r²SCAN+D3(BJ) predicts that Sb6Se4S2Te3 (#2) (remark: doubtful) has a hole mass (harmonic mean over directions) of 0.321 m_e.

HSE06 gives BaPbZr2O6 (#146) a hole mass (harmonic mean over directions) of 1.176 m_e and an energy of mixing from PbZrO3 and BaZrO3 in the R-3 structure of 7.948 meV/atom.

r²SCAN+rVV10 gives LaNiBi (#216) a hole mass (harmonic mean over directions) of 0.180 m_e.

HSE06 gives Cu3VSTe3 (R3m) a hole mass (harmonic mean over directions) of 0.383 m_e, a shear modulus (Hill average) of 19.46 GPa, a Young's modulus (Hill average) of 48.37 GPa, an elastic constant C11 of 60.03 GPa, an elastic constant C12 of 19.42 GPa and an elastic constant C13 of 18.05 GPa.

r2SCAN predicts that Li4Zn2SiGeS8 (C2) has a hole mass (harmonic mean over directions) of 0.723 m_e and a median energy of the optical transitions of 7.194 eV.

HISS predicts that hexagonal La2O3 (remark: doubtful) has a hole mass (harmonic mean over directions) of 1.581 m_e.

rVV10 gives a sheet of AgNCO (P21/m) (3 layers) a hole mass (harmonic mean over directions) of 1.524 m_e.

WC predicts that ordered Zn0.5Hg0.5S0.5Se0.5 (#9) (remark: doubtful: the gap is so narrow that the bands may be inverted) has a hole mass (harmonic mean over directions) of 0.079 m_e.

PBEsol gives CsRbH2Br3Cl (C2) (remark: doubtful) a hole mass (harmonic mean over directions) of 1.112 m_e.

TM predicts that ordered Sn0.625Ge0.375O (#25) (remark: doubtful: the gap is so narrow that the bands may be inverted) has a hole mass (harmonic mean over directions) of 1.046 m_e.

PBEsol gives K5AuP2 (#166) (remark: doubtful) a hole mass (harmonic mean over directions) of 2.197 m_e.

mTASK gives CO2 (#5) (remark: doubtful) a hole mass (harmonic mean over directions) of 3.245 m_e.

PBEsol gives K2Cd2F2Br3Cl (Pm) (remark: doubtful) a hole mass (harmonic mean over directions) of 0.978 m_e.

r2SCAN predicts that CsTlTe (#156) has a hole mass (harmonic mean over directions) of 1.198 m_e.

r2SCAN predicts that γ-CsPbCl3 has a hole mass (harmonic mean over directions) of 1.822 m_e.

PBEsol gives Sr2HfPbO6 (#14) (remark: doubtful) a hole mass (harmonic mean over directions) of 1.140 m_e.

MVS predicts that LaTlSeTe (#160) has a hole mass (harmonic mean over directions) of 0.326 m_e.

HSE06+D3(BJ) predicts that Al3GaSn4Te4 (Pm) (remark: doubtful: the gap is so narrow that the bands may be inverted) has a hole mass (harmonic mean over directions) of 0.201 m_e.

PBEsol predicts that SrGa2O4 (#227) has a hole mass (harmonic mean over directions) of 2.638 m_e, a shear modulus (Hill average) of 27.13 GPa, a Young's modulus (Hill average) of 76.65 GPa, an elastic constant C11 of 156.1 GPa, an elastic constant C12 of 141.3 GPa and an elastic constant C44 of 59.64 GPa.

PBEsol predicts that Sr2GeSe4 (#40) (remark: doubtful) has a hole mass (harmonic mean over directions) of 0.654 m_e.

LDA predicts that AlGa3TeS2Se (Cm) has a hole mass (harmonic mean over directions) of 0.307 m_e.

r²SCAN+rVV10 gives YTaO4 (#31) (remark: doubtful) a hole mass (harmonic mean over directions) of 3.736 m_e.

r²SCAN+rVV10 gives PbAtI (Cm) a hole mass (harmonic mean over directions) of 0.698 m_e, a shear modulus (Hill average) of 6.92 GPa, a Young's modulus (Hill average) of 17.93 GPa, an energy of mixing from PbAt2 and PbI2 in the P63mc structure of 0.381 meV/atom and a Poisson's ratio (Hill average) of 0.296.

r²SCAN+rVV10 gives an isolated sheet of LiSnBr3 (#36) (1 layer) a hole mass (harmonic mean over directions) of 1.158 m_e.